| Formula | Symmetry | System | Method | Remark | Result |
|---|---|---|---|---|---|
| cyclo-CH2CH2CH2CH2CHCH_ads at the Si/Ti-terminated Ti5Si3(0001) surface | - | - | r2SCAN+rVV10//rev-vdW-DF2 | the same calculation in rev-vdW-DF2 missed its lab check on binding energies; run without spin, with rev-vdW-DF2's change with spin added; the program warned about an electronic state | harmonic-oscillator adsorption free energy at 10 Pa, 200 °C -0.62 eV; harmonic-oscillator adsorption free energy at 10 Pa, 300 °C -0.34 eV; harmonic-oscillator adsorption free energy at 10 Pa, 400 °C -0.06 eV |
| reaction AlI3* → AlI2* + I* on Al-terminated γ-TiAl(110) precovered with 17.5 F per nm² | - | lateral cell area: 1.37 nm² | harmonic transition-state theory on rev-vdW-DF2 | this method missed its lab check on clean surfaces' barriers; the surface itself rearranges; the layer rearranges into a higher form than its reference, and a lower one may exist; it may split as it lands; the layer has a lower arrangement that the search missed; the layer rearranges into a lower form than its reference; the search may have missed a lower arrangement of the layer; may include a further rebuilding of the surface; the path may rise further; only an estimate, as no saddle converged; may be too fast, as any rise to the separated fragments isn't counted | log10(k_f/s⁻¹) at 200 °C 8.1; log10(k_f/s⁻¹) at 300 °C 8.8; log10(k_f/s⁻¹) at 400 °C 9.3 |
| BN | - | N knock-on, hexagonal BN structure, bonded to 3 B, 192-atom cell at 0 K, at r2SCAN+rVV10's lattice, kicked about 3° off [11-20], 33° from pointing at a bonded neighbour, on a line that passes 0.1 Å from the N atom 2.5 Å ahead, one trajectory after a recoil of 32.6 eV | HSE06 on r2SCAN geometries | not checked against measurements | excess potential energy ΔE_pot over the pristine lattice at the trajectory's highest-energy snapshot 24.52 eV |
| zinc blende AlN co-doped with 4.17% In and 4.17% Gd on the cation sites | - | fully relaxed, single Al44In2Gd2N48 SQS | HSE06 on r2SCAN+rVV10 geometries | not checked against measurements; 4f levels left out | E_VBM − E_VBM(wurtzite), aligned at the anions -0.04 eV; conduction band minimum relative to that of the wurtzite phase, anion-aligned -0.60 eV |
| (CH3)2NNH2* → CH3N(CH2)NH2* + H* on Ru(0001) already carrying 11.8 × 10¹⁴ F adatoms/cm² | - | lateral cell area: 1.02 nm² | rev-vdW-DF2 | this method missed its lab check on clean surfaces' barriers; the barrier may be too high, as the path starts above the reactants' lowest state; any barrier to entering the layer is left out | E_TS relative to the gas-phase reactant -1.37 eV |
| decomposition of adsorbed SiHBr to adsorbed SiBr and adsorbed H on silicon-terminated HfSi(210) (indexed with b < c < a) | - | - | harmonic transition-state theory on r2SCAN+rVV10//rev-vdW-DF2 | the same calculation in rev-vdW-DF2 missed its lab check on barriers | log10(k_f/s⁻¹) at 200 °C 7.9; log10(k_f/s⁻¹) at 300 °C 8.8; log10(k_f/s⁻¹) at 400 °C 9.5; log10 of the backward rate constant in site⁻¹ s⁻¹ at 300 °C and unit coverages 10.8 |
| α-Al2O3 | - | La_{Al}-C_{Al} pair, charge -2, spin 1/2, about C1 symmetry, nucleus: O with 3 Al at 1.77 to 1.83 Å, 2.43 Å from the atom with the most spin | PBEsol on HSE06 geometries | - | ¹⁷O isotropic hyperfine coupling constant -50.7 MHz; ¹⁷O anisotropic hfi parameter (A∥ − a)/2 -10.8 MHz; ¹⁷O NQCC 3.11 MHz; Voronoi atomic spin population ρ 0.070 electrons |
| V_Al near the interface of coherently strained Al0.25Ga0.75N on GaN(0001) | - | in Al0.25Ga0.75N, 6.1 Å from interface 2 (GaN (000-1), N face, against Al0.25Ga0.75N), 4 N neighbours | HSE06 hybrid DFT | one site in one model; a metastable level; the defect moves or rebonds away from this site; this method missed its lab check; includes rebonding | vertical charge transition level above the GaN VBM (charge +3 → +2) 2.03 eV; lattice relaxation energy following the vertical +3 → +2 transition 1.16 eV; vertical charge transition level above the GaN VBM (charge +2 → +3) -0.34 eV; lattice relaxation energy following the vertical +2 → +3 transition 1.20 eV; ΔQ (+3/+2) 14.2 amu^½ Å |
| C-type Y2O3 | - | Al_{Y} center, defect charge 0, C2 point symmetry | PBEsol at r2SCAN's lattice | - | interatomic distance d_Al–O from the defect Al, averaged over 4 adjacent O atoms 1.891 angstrom |
| 3-atom Ti cluster on H-covered Si(100)-(2×1), each dimer atom bearing one H | - | minimum-energy geometry found, adsorbate–surface reaction allowed | r2SCAN+rVV10 | this method missed its lab check; an atom lies within the surface; it reacts with the surface, and a lower structure may well be missing | cluster binding energy per atom vs. separated adatoms on the surface (positive = bound) 0.99 eV |
| bare In0.5Ga0.5As (110) substrate | - | S atom (bonded to 2 H, and to Ga of the surface) of intact adsorbed H2S, adsorption density 0.69 nm⁻² | PBEsol ΔSCF on r2SCAN+rVV10 geometries | not checked against measurements; the alloy is an ordered stand-in | ΔBE(S 2p3/2) vs. gas-phase H2S (reference S bonded to 2 H) -1.92 eV |
| hexagonal La2O3 | P-3m1 | N on O's site next to interstitial H, charge +1, spin 1/2, on the O site with 6 La at a mean 2.73 Å, about C1 symmetry, nucleus: La with 6 O at 2.31 to 2.79 Å and 1 N at 2.80 Å, 2.8 Å from the atom with the most spin | HSE06 hybrid DFT | this charge is never the stable one; the isotropic part lacks core polarization | smallest-magnitude principal value of the HFC tensor A(¹³⁹La) -5.95 MHz; principal ¹³⁹La hyperfine coupling of second-largest magnitude -6.61 MHz; eigenvalue of the ¹³⁹La hyperfine interaction tensor with the largest absolute value 32.0 MHz |
| reaction SiH2I2* → SiHI2* + H* on Si-terminated IrSi(011) (axes b < a < c) precovered with 8.9 Cl per nm² | - | lateral cell area: 1.57 nm² | harmonic transition-state theory on r2SCAN+rVV10//rev-vdW-DF2 | the same calculation in rev-vdW-DF2 missed its lab check on clean surfaces' barriers; it may split as it lands; only an estimate, as no saddle converged | log10(k_f/s⁻¹) at 200 °C 1.4; log10(k_f/s⁻¹) at 300 °C 3.2; log10(k_f/s⁻¹) at 400 °C 4.5 |
| O penetration TS at ZrSi2(021) (Si-terminated) | - | axes c < a < b, the most weakly bound atom of an adsorbed layer of 4.9 O atoms/nm² (3 per cell), with the others left on the surface, between its most stable site on the surface and that up to 2.58 Å deep | rev-vdW-DF2 | - | maximum displacement of a substrate atom due to all O atoms in the supercell 0.80 angstrom; host-lattice strain energy per cell due to all O atoms 2.23 eV |
| non-crystalline In–Ga–Zn oxide with [In]:[Ga]:[Zn] = 2:1:2 | - | Zn atom (bonded to 4 O at 1.91 to 2.00 Å), sample 7, generated by quenching, no defect introduced | HSE06 on r2SCAN geometries | such values missed their lab check; a learned potential made the glass | QCC C_Q for Zn-67 10.6 MHz |
| amorphous InGaZnO4 | - | reaction In-O + NH3 → In-NH2 + H-O of one molecule with one In-O bond, at one 2.09 Å bond picked for a low transition state, with the attacked In bonded to 5 O, and the leaving O to 1 Zn and 2 In at angles of 93° and 132° to the bond | r2SCAN on r2SCAN+rVV10 geometries | barely checked against measurements; a learned potential made the glass; other bonds change too; probably about 0.2 eV too low, to judge by coupled cluster on molecules; the search is unsure in glasses with a metal; includes a lasting rearrangement of the glass; a higher saddle may lie on the way | ΔE‡ (relative to the separated gas molecule and glass) 1.05 eV |
| missing O atom with 2 H atoms added, near the boundary of amorphous HfO2 on amorphous SiO2 | - | 2.7 Å into the a-HfO2 from interface 1 | HSE06 hybrid DFT | one site in one model; the passivant doesn't stay bonded at the defect | total spin magnetic moment (q = +3) 1 Bohr magnetons; Hirshfeld spin population of the most spin-polarized atom, Hf, charge state +3 0.28 Bohr magnetons |
| monoclinic HfO2 | - | Ta_{Hf}-In_{Hf} pair, global-minimum configuration found for each charge state | HSE06 hybrid DFT | the supercell may bias an open shell's anisotropy; not checked against measurements | lowest principal elastic dipole moment at charge +1 and E_F = E_v (positive sign: defect expands the lattice) -3.4 eV; middle principal elastic dipole moment at charge +1, Fermi level at VBM (sign convention: positive expands the crystal) 0.4 eV; highest elastic dipole principal value for the defect with charge +1, Fermi level at the top of the valence band (expansion positive) 3.3 eV |
| O interstitial near where Al2O3 meets the (0001) face of Al0.25Ga0.75N | - | 0.5 Å into the Al0.25Ga0.75N from interface 1, the Ga face, (0001), of Al0.25Ga0.75N against Al2O3, bonded to 1 Al + 3 Ga at charge +2, bonded to 1 Al + 2 Ga at charge -2, Fermi level at the VBM of Al0.25Ga0.75N, against O2 molecules | HISS | one site in one model; includes a wider rearrangement of the stack; its depth differs with its charge; not checked against measurements | formation energy, charge state -1 4.36 eV |
| 4H-SiC | - | complex of vanadium on the Si site and S on the C site, 4H polytype, +3 charge state, at the C site with 4 Si neighbors at 1.89 Å and the Si site with 4 C neighbors at 1.88–1.89 Å | r2SCAN meta-GGA | - | average partial charge from Bader analysis of 3 carbon atoms 2.2 Å away from the defect center -2.27 e; average partial charge from Bader analysis of 3 silicon atoms 2.9 Å away from the defect center 2.71 e; average Bader charge of 4 C atoms 3.4 Å from the defect center (lower-valued of 2 types at that distance) -2.72 e; Bader charge on a single C atom at 3.4 Å from the defect centre, the higher of 2 distinct values there -2.59 e; average partial charge from Bader analysis of 3 silicon atoms 3.5 Å away from the defect center 2.70 e |
| Ti interstitial in hydrogenated amorphous silicon nitride (a-SiN:H, 20 at.% H) | - | averaged over the lowest-energy site in each cell | HSE06 on r2SCAN geometries | not checked against measurements; the glass is a bond-switching model | transition level ε(3+/+) measured from the VBM 1.29 eV |
| GaS monolayer, free-standing, with one top-side S point vacancy and one Zr atom | - | at its most stable site | r2SCAN+rVV10 | a lower state that displaces an atom of the sheet isn't counted | vertical displacement from the sheet midplane, upward positive 0.15 angstrom; Bader charge of Zr 1.29 e; Hirshfeld magnetic moment of Zr 0.00 Bohr magnetons; net magnetic moment (spin) 0.0 Bohr magnetons; d_min(Zr–Ga) 2.59 angstrom; d_min(Zr–S) 2.73 angstrom |
| silicon vacancy near the interface between SiO2 and Si0.75Ge0.25(110) strained to the Si lattice | - | 8.7 Å into the Si0.75Ge0.25 from interface 1, at a site bonded to 4 Si, Fermi level at the VBM of Si0.75Ge0.25, against Si | HSE06 hybrid DFT | one site in one model; a nearby site is lower; a lower state of another sort isn't counted; not converged with the cell's size; not checked against measurements | formation energy, charge state +1 4.21 eV |
| IrO2 | P42/mnm | I_{i} center, most stable site, I next to 3 O and 1 Ir, host Ir displaced off the lattice sites, I taken from I2 gas | r2SCAN meta-GGA | not checked against measurements; the small cell strains the interstitial, raising its energy | solution energy without ZPE correction 8.62 eV; ZPE-corrected solution energy 8.65 eV |
| wurtzite-type Al0.75Sc0.25N containing O at 6.25% of anion sites and charge-balancing cation vacancies at 2.08% of cation sites | - | 0% biaxially strained (0001) film, disorder represented by a single Al35Sc12N45O3 SQS, concerted polarization flip through the flat-layered hexagonal structure | DFT (PBEsol) | - | spontaneous polarization P_s (half the switched charge along c) 111.5 μC/cm2 |
| non-crystalline In–Ga–Zn oxide with [In]:[Ga]:[Zn] = 3:1:1 | - | O atom (neighbours Zn at 1.96 Å (which has 4 O), Zn at 2.05 Å (4 O), In at 2.15 Å (6 O), In at 2.21 Å (6 O)), sample 5, generated by quenching, no defect introduced | LAK ΔSCF on r2SCAN geometries | not checked against measurements; a learned potential made the glass | O 1s core-level binding energy shift relative to the O average in the defect-free film -0.48 eV |
| wurtzite GaN | P63mc | Zn_{Ga}-B_{Ga} pair, charge -1, atom: Zn with 4 N at 2.01 to 2.08 Å, part of the defect | HSE06 ΔSCF on r2SCAN geometries | such values missed their lab check, which had only other elements | Zn 2p binding energy minus that of zinc substituting for gallium in charge state -1 0.15 eV |
| a single Ir adatom at an A step (with a square microfacet) of Al(111) | - | - | r2SCAN+rVV10 | the adatom is metastable, as it's lower once it enters or rearranges the surface | E_step − E_terrace (adatom at the lower step edge) -1.615 eV |
| gas-phase dissociative electron attachment e⁻ + TaEtCl3 → TaEtCl2 + Cl⁻ | - | - | CCSD(T)//ωB97X-D3(BJ) | not checked against measurements; a ground state's spin is unsure | thermochemical threshold E_th(0 K) 1.10 eV |
| NF3 adsorbed on Ge(100)-(2×1), with one OH and one H on each dimer, and every OH on the same side of the row | - | coverage 0.78 per nm², reacted: split into NF2 (on Ge) and F (on Ge), 1 F-N bond opened | r2SCAN+rVV10 | not checked against measurements; other products may be lower | adsorption energy with surface reaction, referenced to the gas-phase molecule (exothermic negative) -2.43 eV |
| gaseous Ta(O)H | - | name: hydridooxotantalum | binary-encounter-Bethe (BEB) theory on G0W0 levels//ωB97X-D3(BJ) | not checked against measurements; a ground state's spin is unsure | 50 eV total electron ionisation (EI) cross-section 7.66 Å²; 70 eV total electron ionisation (EI) cross-section 7.88 Å²; 100 eV total electron ionisation (EI) cross-section 7.57 Å²; 200 eV total electron ionisation (EI) cross-section 5.99 Å²; 500 eV total electron ionisation (EI) cross-section 3.54 Å²; 1000 eV total electron ionisation (EI) cross-section 2.15 Å² |
| Pca2₁ Hf0.25Zr0.75O2 with 6.25% Gd on cation sites, compensated by vacancies on 1.56% of O sites | - | zero external stress, single Zr23Hf7Gd2O63 SQS cell, concerted ferroelectric switching via tetragonal geometry | HSE06 on r2SCAN+rVV10 geometries | not checked against measurements | switching barrier E_b 37.9 meV per formula unit |